compound	symmetry	case	method	remark	result
PtSTe	Pm, no. 6	selenium on the sulfur site (site 3 of 4), 1 in 16	optB88-vdW	-	density of states within about 0.4 eV of the Fermi level 0.353 states/eV per atom
BaPtIrGe2	I-4m2, no. 119	-	rev-vdW-DF2	-	density of states within about 0.4 eV of the Fermi level 0.435 states/eV per atom
Sr2Cu4Ga3Sn	P-4m2	Pd substituting for Cu (site 3 of 3), 6.25% Pd	hybrid DFT (HSE06)	-	density of states within about 0.4 eV of the Fermi level 0.361 states/eV per atom
Fe2TlS2	I4/mmm, no. 139	neutral sulfur-on-thallium antisite defect, 25-atom cell	DFT-PBEsol	-	density of states within about 0.4 eV of the Fermi level 0.491 states/eV per atom
PbRu2ZrO6	R3	neutral Pb vacancy, 40-atom cell	hybrid DFT (HSE06)	-	density of states within about 0.4 eV of the Fermi level 0.127 states/eV per atom; spin polarisation near the Fermi level -95.32 %; net spin moment of the cell 10 μB; largest spin moment on one atom 1.250 μB
Hf3Rh2In3	P-62m, no. 189	platinum on the rhodium site, 1 in 6	GAM	doubtful	density of states within about 0.4 eV of the Fermi level 0.596 states/eV per atom
In3Se4	C2/m, no. 12	-	optB88-vdW	-	density of states within about 0.4 eV of the Fermi level 0.178 states/eV per atom
hexagonal close-packed aluminum	-	-	mBEEF	-	density of states within about 0.4 eV of the Fermi level 0.427 states/eV per atom
Pd3Te4	Fd-3m	-	hybrid DFT (HSE06)	-	density of states within about 0.4 eV of the Fermi level 0.439 states/eV per atom
Pt3NiCuAl3	R3	Li substituting for Ni, 1 in 4	vdW-DF3-opt1	-	density of states within about 0.4 eV of the Fermi level 0.409 states/eV per atom
Ta (tantalum)	Im-3m, no. 229	substitutional chromium, 1 in 32	SOGGA	-	density of states within about 0.4 eV of the Fermi level 1.241 states/eV per atom
Pt3TiNi2Al9	R3	-	WC	-	density of states within about 0.4 eV of the Fermi level 0.440 states/eV per atom
Hf5CuPb3	P6_3/mcm, no. 193	tantalum on the hafnium site (8-fold site), 5% Ta	DFT-PBEsol	-	density of states within about 0.4 eV of the Fermi level 0.704 states/eV per atom
BaRu2O6	P-31m, no. 162	chlorine on the oxygen site, 5.56% Cl	DFT-PBEsol	doubtful: the average over energy may be far from the value at the Fermi level itself, and can even change the other way	density of states within about 0.4 eV of the Fermi level 0.587 states/eV per atom
CsCl-type cobalt aluminide	-	iron on the aluminum site, 1 in 16	DFT-PBEsol	-	density of states within about 0.4 eV of the Fermi level 0.547 states/eV per atom; spin polarisation near the Fermi level 3.78 %; net spin moment of the cell 5.518 μB; largest spin moment on one atom 2.737 μB
L12 CrPt3	Pm-3m	Ta substituting for Pt, 1 in 24	DFT-PBEsol	-	density of states within about 0.4 eV of the Fermi level 1.010 states/eV per atom; spin polarisation near the Fermi level 53.56 %; net spin moment of the cell 22.17 μB; largest spin moment on one atom 2.837 μB